Mn-for-Si substitution at the Σ11 (113)[1$\bar{1}$0] symmetric tilt grain boundary in cubic fluorite-type NiSi$_{2}$, A = 0.72 nm² per solute; GGA-PBEsol (remark: not checked against measurements); energy change on moving the solute from a substitutional site in bulk NiSi$_{2}$ to the most stable segregation site -0.51 eV